DFT results

| Crystal | Symmetry | Case | Method | Remark | Result |
|---|---|---|---|---|---|
| silicon | - | N(Si)-O(i) pair, net spin moment: 0 μB for charge +1, 1 μB for charge 0 | HISS | such values missed their lab check | lattice relaxation energy in charge state +1, starting from the relaxed structure of charge state 0 0.26 eV; lattice relaxation energy in charge state 0, starting from the relaxed structure of charge state +1 0.83 eV |
| germanium | - | As(Ge)-C(Ge) pair, net spin moment: 0 μB for charge +1, 1 μB for charge 0 | HSE06 | a lower electronic state was found; the pair isn't bound at some charges; from an extrapolated curve; such values missed their lab check | lattice relaxation energy in charge state 0, starting from the relaxed structure of charge state +1 0.40 eV; electron–phonon coupling strength (Huang–Rhys factor) in charge state 0, from the geometry of charge state +1 31 |
| BN | F-43m | Zn on B's site, net spin 1 μB at charge 0 and 0 μB at charge -1 | HISS | such values missed their lab check | lattice relaxation energy in charge state 0, starting from the relaxed structure of charge state -1 0.44 eV; electron–phonon coupling strength (Huang–Rhys factor) in charge state 0, from the geometry of charge state -1 4.3; energy of the effective phonon mode at charge 0, 1D configuration coordinate for the 0/-1 transition 87 meV; lattice relaxation energy in charge state -1, starting from the relaxed structure of charge state 0 0.52 eV; electron–phonon coupling strength (Huang–Rhys factor) in charge state -1, from the geometry of charge state 0 4.6; energy of the effective phonon mode at charge -1, 1D configuration coordinate for the 0/-1 transition 98 meV |
| magnesium oxide | - | Au(Mg) center, net spin moment: 1 μB for charge 0, 0 μB for charge -1 | r2SCAN | such values missed their lab check | lattice relaxation energy in charge state 0, starting from the relaxed structure of charge state -1 1.23 eV; electron–phonon coupling strength (Huang–Rhys factor) in charge state 0, from the geometry of charge state -1 20; energy of the effective phonon mode at charge 0, 1D configuration coordinate for the 0/-1 transition 54 meV; lattice relaxation energy in charge state -1, starting from the relaxed structure of charge state 0 1.34 eV; electron–phonon coupling strength (Huang–Rhys factor) in charge state -1, from the geometry of charge state 0 22; energy of the effective phonon mode at charge -1, 1D configuration coordinate for the 0/-1 transition 54 meV |
| wurtzite AlN | P63mc | Ca on Al's site next to a vacancy of N, net spin 1 μB at charge +1 and 0 μB at charge 0 | HISS | such values missed their lab check | lattice relaxation energy in charge state +1, starting from the relaxed structure of charge state 0 1.29 eV; electron–phonon coupling strength (Huang–Rhys factor) in charge state +1, from the geometry of charge state 0 40; energy of the effective phonon mode at charge +1, 1D configuration coordinate for the +1/0 transition 28 meV; lattice relaxation energy in charge state 0, starting from the relaxed structure of charge state +1 1.39 eV; electron–phonon coupling strength (Huang–Rhys factor) in charge state 0, from the geometry of charge state +1 35; energy of the effective phonon mode at charge 0, 1D configuration coordinate for the +1/0 transition 35 meV |
| aluminum arsenide | - | V(Al) center, net spin moment: 2 μB for charge -1, 1 μB for charge -2 | HSE06 | the spin is unsure; such values missed their lab check | lattice relaxation energy in charge state -1, starting from the relaxed structure of charge state -2 0.27 eV; electron–phonon coupling strength (Huang–Rhys factor) in charge state -1, from the geometry of charge state -2 18; energy of the effective phonon mode at charge -1, 1D configuration coordinate for the -1/-2 transition 14 meV; lattice relaxation energy in charge state -2, starting from the relaxed structure of charge state -1 0.30 eV; electron–phonon coupling strength (Huang–Rhys factor) in charge state -2, from the geometry of charge state -1 19; energy of the effective phonon mode at charge -2, 1D configuration coordinate for the -1/-2 transition 15 meV |
| wurtzite GaN | P63mc | F on N's site next to S on N's site, net spin 0 μB at charge +3 and 1 μB at charge +2, in a metastable form at charge +3 | r2SCAN | one charge is never the lowest (negative U); the pair isn't bound at some charges; from an extrapolated curve; such values missed their lab check | lattice relaxation energy in charge state +2, starting from the relaxed structure of charge state +3 1.28 eV |
| monoclinic HfO2 | P21/c | C on O's site next to Sn on Hf's site, on the O site with 3 Hf neighbours at a mean 2.08 Å, net spin 0 μB at charge +2 and 1 μB at charge +1, in a metastable form at charge +1 | HISS | it has rearranged away from the named sites; one charge is never the lowest (negative U); such values missed their lab check | lattice relaxation energy in charge state +2, starting from the relaxed structure of charge state +1 1.32 eV; electron–phonon coupling strength (Huang–Rhys factor) in charge state +2, from the geometry of charge state +1 43; energy of the effective phonon mode at charge +2, 1D configuration coordinate for the +2/+1 transition 26 meV; lattice relaxation energy in charge state +1, starting from the relaxed structure of charge state +2 0.99 eV; electron–phonon coupling strength (Huang–Rhys factor) in charge state +1, from the geometry of charge state +2 38; energy of the effective phonon mode at charge +1, 1D configuration coordinate for the +2/+1 transition 20 meV |
| rutile tin dioxide | P4_2/mnm | C(O) center, net spin moment: 0 μB for charge 0, 1 μB for charge -1 | r2SCAN | one charge is never the lowest (negative U); a lower electronic state was found; such values missed their lab check | lattice relaxation energy in charge state 0, starting from the relaxed structure of charge state -1 0.71 eV; electron–phonon coupling strength (Huang–Rhys factor) in charge state 0, from the geometry of charge state -1 17; energy of the effective phonon mode at charge 0, 1D configuration coordinate for the 0/-1 transition 32 meV; lattice relaxation energy in charge state -1, starting from the relaxed structure of charge state 0 0.74 eV; electron–phonon coupling strength (Huang–Rhys factor) in charge state -1, from the geometry of charge state 0 17; energy of the effective phonon mode at charge -1, 1D configuration coordinate for the 0/-1 transition 34 meV |
| α-quartz silica | P3_221 | Ge(Si)-Zr(Si) pair, net spin moment: 0 μB for charge 0, 1 μB for charge -1 | HSE06 | the same atoms are lower as another defect; the pair isn't bound at some charges; such values missed their lab check | lattice relaxation energy in charge state 0, starting from the relaxed structure of charge state -1 3.12 eV |
| cubic Sc2O3 | Ia-3 | Mg on Sc's site, on the Sc site with 6 O neighbours at a mean 2.12 Å, net spin 1 μB at charge 0 and 0 μB at charge -1, in a metastable form at charge 0 | HISS | the same atoms are lower as another defect; from an extrapolated curve; such values missed their lab check | lattice relaxation energy in charge state 0, starting from the relaxed structure of charge state -1 1.39 eV; electron–phonon coupling strength (Huang–Rhys factor) in charge state 0, from the geometry of charge state -1 29 |
| C | Fd-3m | Al on C's site next to a vacancy of C, net spin 1 μB at charge 0 and 2 μB at charge -1 | HISS | such values missed their lab check | lattice relaxation energy in charge state 0, starting from the relaxed structure of charge state -1 0.44 eV; electron–phonon coupling strength (Huang–Rhys factor) in charge state 0, from the geometry of charge state -1 7.5; energy of the effective phonon mode at charge 0, 1D configuration coordinate for the 0/-1 transition 60 meV; lattice relaxation energy in charge state -1, starting from the relaxed structure of charge state 0 0.25 eV; electron–phonon coupling strength (Huang–Rhys factor) in charge state -1, from the geometry of charge state 0 4.5; energy of the effective phonon mode at charge -1, 1D configuration coordinate for the 0/-1 transition 56 meV |